| Crystal | Space group | Case | Theory | Result |
|---|---|---|---|---|
| Pb2SSe | P4/mmm | [001] axis strained uniaxially by +1% | BLYP | energy relative to the unstrained cell 0.832 meV/atom; uniaxial stress, positive in tension 0.894 GPa |
| BaSc2HfO6 | R32 | - | HSEsol | calculated smallest direct gap 4.192 eV |